Computed values

Calculations on a free pair of neutral iridium and mercury atoms (most stable electronic state found) with scalar-relativistic r2SCAN yield a highest occupied orbital energy (0.45 Å apart) of -3.11 eV, a highest occupied orbital energy (0.5 Å apart) of -3.66 eV, a highest occupied orbital energy (0.6 Å apart) of -5.52 eV, a highest occupied orbital energy (0.7 Å apart) of -6.43 eV, a highest occupied orbital energy (0.8 Å apart) of -6.44 eV and a highest occupied orbital energy (0.9 Å apart) of -6.06 eV. Calculations on a free pair of neutral neon and hafnium atoms (most stable electronic state found) with scalar-relativistic r2SCAN yield a highest occupied orbital energy (1.2 Å apart) of -2.97 eV, a highest occupied orbital energy (1.3 Å apart) of -2.87 eV, a highest occupied orbital energy (1.4 Å apart) of -2.85 eV, a highest occupied orbital energy (1.5 Å apart) of -2.86 eV, a highest occupied orbital energy (1.6 Å apart) of -2.90 eV and a highest occupied orbital energy (1.8 Å apart) of -3.02 eV.